{"compound": "(111)-oriented Nb3Si5As surface", "space_group": "C2", "method": "r²SCAN+rVV10", "specific surface energy [J/m2]": 2.04}
{"compound": "(010)-oriented Na2CuCr2O8 surface", "space_group": "P-1", "method": "r²SCAN+U+rVV10", "specific surface energy [J/m2]": 0.46}
{"compound": "(10-10)-oriented IrPd3Sb4 surface", "space_group": "P-3m1", "method": "r²SCAN", "specific surface energy [J/m2]": 0.77}
{"compound": "(061)-oriented Nd2Ni2In surface", "space_group": "Cmmm", "system": "spin-restricted", "method": "r²SCAN", "specific surface energy [J/m2]": 1.12}
{"compound": "(001)-oriented CaIr2SiAs surface", "space_group": "P4/nmm", "method": "r²SCAN", "specific surface energy [J/m2]": 1.05}
{"compound": "(310)-oriented CaNi2In2 surface", "space_group": "C2/m", "system": "spin-restricted", "method": "r²SCAN", "specific surface energy [J/m2]": 0.86}
{"compound": "(100)-oriented Zr24GeO47 surface", "space_group": "P1", "method": "r²SCAN", "specific surface energy [J/m2]": 1.41}
{"compound": "(001)-oriented Ca2Cu2Ga surface", "space_group": "Immm", "method": "r²SCAN", "specific surface energy [J/m2]": 0.75}